First-principles data

HfZrNb2N4 in P-1, S substituting for N (next to 1 Hf, 3 Nb and 2 Zr), 1 in 16 / HSE03 / density of states within about 0.4 eV of the Fermi energy: 0.202 states/eV per atom
magnesium copper tin telluride MgCu₂SnTe₄ in P4̄2m, #111, neutral V_Cu, simulation box of 32 atoms / BEEF-vdW / density of states within about 0.4 eV of the Fermi energy: 0.417 states/eV per atom
BaAu3Si in P4/nmm / AM05 / density of states within about 0.4 eV of the Fermi energy: 0.421 states/eV per atom
titanium ruthenium aluminum carbide Ti₅RuAlC₃ in R3m, #160, Si_C (site 3 of 3), 1/12 substitution / optPBE-vdW / density of states within about 0.4 eV of the Fermi energy: 0.496 states/eV per atom